1. ZrO2 (zirconia) (P42/nmc, No. 137), (100) surface plane, 9.0 Å thin film: DFT (r2SCAN) electron affinity 1.86 eV [experiment: ZrO2 (phase not stated): electron affinity = 2.07 eV]
2. ordered InSe0.5S0.5 (Pmn21, No. 31), (100) surface plane, 4.1 Å thin film: PBE0@PBE ionization potential 6.43 eV
3. Mg4SnPbP4 (I-42m, No. 121): PW91 density of states within about 0.4 eV of the Fermi level 0.414 states/eV per atom
4. MnP-type platinum monogermanide (Pnma, No. 62), (001) surface plane, 6.1 Å thin film: PET-MAD-S 1.6 (machine-learned potential) surface energy 1.08 J/m²
5. CoNiSi4 (P4/mmm, No. 123), (101) surface plane, 12.3 Å thin film: PW91 (remark: doubtful: it includes the strain energy of another functional's geometry) surface energy 1.27 J/m²
6. In4GaP5 (Cm), Pb substituting for In (site 4 of 4), 1 in 12: DFT (r2SCAN) lattice constant a 7.168 Å, lattice constant b 4.134 Å, lattice constant c 17.09 Å, mean distance from the doped site to its 4 nearest neighbours 2.691 Å, change in volume per atom 1.679 %
7. SnPbSeTe (P4/nmm, No. 129): rev-vdW-DF2 lattice constant a 4.425 Å, lattice constant c 12.56 Å
8. beta-tin silicon, (001) surface plane, 8.6 Å thin film: DFT (PBEsol) mean distance to the nearest neighbour 2.439 Å, distance between the film's outermost nuclei 7.922 Å, shortest distance between two atoms 2.416 Å
9. ordered Si0.5Ge0.5 (Cm, No. 8), neutral V_Si center (site 5 of 5), 30 atoms per supercell: DFT (PBEsol) mean outward shift of the defect site's first shell of neighbours -0.471 Å, largest shift of a host atom 1.188 Å
10. TaGeSi (P3212, No. 153), (0001) surface plane, 11.2 Å thin film: DFT (r2SCAN) (remark: doubtful) density of states within about 0.2 eV of the Fermi level 0.614 states/eV per atom
11. L11 NiCu, (11-20) surface plane, 6.2 Å thin film: DFT (PBEsol) work function 4.61 eV
12. ordered Ge0.25Si0.75 (R3m, No. 160), (11-20) surface plane, H-passivated thin film, t = 7.8 Å: PW91 ionization potential 4.74 eV